First-principles data

We ran DFT-r2SCAN on Li3CaC2 (P-1) and found that its highest Γ-point phonon frequency without LO–TO splitting is 1632 1/cm, its lowest optic-mode frequency ω_opt,min is 102 1/cm and its root mean square phonon frequency ω_rms is 486 1/cm.
When Sn3F8 (P2_1/c) is calculated with r²SCAN+rVV10, the highest Γ-point phonon frequency without LO–TO splitting is 581 1/cm, the differential Raman cross-section per unit volume of the most intense peak between 120 and 400 cm⁻¹ is 12.1 10⁻⁹ per cm and steradian, the combined scattering efficiency of all Raman peaks from 120 to 400 cm⁻¹ (longitudinal optical phonons omitted) is 77.9 10⁻⁹ per cm and steradian and the integrated intensity of the strongest Raman peak between 120 and 400 cm⁻¹ relative to the whole spectrum is 3 %.